Calculated properties

magnesium oxide (space group Fm3̄m) | r²SCAN | magnetization M 0.00 Bohr magnetons per atom
RuB2 (space group Pmmn) | r2SCAN+rVV10 | magnetization M 0.00 Bohr magnetons per atom
hexagonal vanadium diboride | r2SCAN+rVV10 | magnetization M 0.00 Bohr magnetons per atom
Ca₂MgIr₂ (space group Immm) | r²SCAN (remark: the magnetic order is undecided) | magnetization M 0.11 Bohr magnetons per atom
YGaBr (space group P3̄m1) | r2SCAN+rVV10 | magnetization M 0.00 Bohr magnetons per atom
zinc-blende gallium bismuthide (space group F4̄3m) | r²SCAN | magnetization M 0.00 Bohr magnetons per atom
LiSc₂Ru (space group Fm3̄m) | r²SCAN | magnetization M 0.00 Bohr magnetons per atom
Heusler Cu₂ZrAl | r2SCAN+rVV10 | magnetization M 0.00 Bohr magnetons per atom